| Crystal | Symmetry | Functional | Result |
|---|---|---|---|
| SrCaSe<sub>2</sub> | R-3m, no. 166 | r2SCAN+rVV10 | average phonon frequency of the Sr atoms 121 cm^-1; average phonon frequency of the Ca atoms 171 cm^-1; average phonon frequency of the Se atoms 127 cm^-1 |
| AgScTe2 | P-421m | r2SCAN+rVV10 | average phonon frequency of the Ag atoms 79 cm^-1; average phonon frequency of the Sc atoms 165 cm^-1; average phonon frequency of the Te atoms 106 cm^-1 |
| YAgP2S6 | P-31c | r2SCAN+rVV10 | average phonon frequency of the Ag atoms 40 cm^-1; average phonon frequency of the Y atoms 142 cm^-1; average phonon frequency of the P atoms 408 cm^-1; average phonon frequency of the S atoms 244 cm^-1 |
| Cs3B6H12S4Br | P63mc | r2SCAN | average phonon frequency of the Cs atoms 50 cm^-1; average phonon frequency of the B atoms 624 cm^-1; average phonon frequency of the H atoms 1362 cm^-1; average phonon frequency of the S atoms 312 cm^-1; average phonon frequency of the Br atoms 71 cm^-1 |